Simulation summary

Calculations on Co(Al) in wurtzite AlN (charge -2, spin 1, about C1 symmetry, nucleus: Co with 4 N at 2.06 to 2.14 Å, part of the defect and with the most spin) with DD-PBE0 on HSE06 geometries (remark: not checked against measurements) yield a ⁵⁹Co NQCC of 33.5 MHz. With PBEsol on HSE06 geometries, we obtain for Co on La's site in hexagonal La2O3 in P-3m1 (charge -1, spin 3/2, about C3v symmetry, nucleus: Co with 4 O at 2.00 to 2.08 Å, part of the defect and with the most spin) (remark: not checked against measurements) a ⁵⁹Co NQCC of -132 MHz. Calculations on Co(Ti) in tetragonal TiSrO3 in I4/mcm, #140 (charge -1, spin 2, about C1 symmetry, nucleus: Co with 6 O at 1.85 to 2.03 Å, part of the defect and with the most spin) with DFT-HSE06 (remark: not checked against measurements; the ground state is unsure; some of the distortion may be the host's own) yield a ⁵⁹Co NQCC of 175 MHz and an EFG asymmetry (Vxx − Vyy)/Vzz of 0.01.